Simulation summary

As substituting for Hf in baddeleyite-type hafnia (net magnetization 0 μB (q = +1), 1 μB (q = 0)) was studied in DD-r2SCAN (remark: one charge is never the lowest (negative U); such values missed their lab check), where its emission linewidth at 0 K for electron capture by the +1 charge state equals 0.56 eV.